DFT (PBE) run on monoclinic In₂Ga₃As₂N₃ in C2, #5 (remark: doubtful: it includes the strain energy of another functional's geometry) finished: In₂Ga₃As₅–In₂Ga₃N₅ mixing energy (C2 endmembers as reference) = 133.8 meV per atom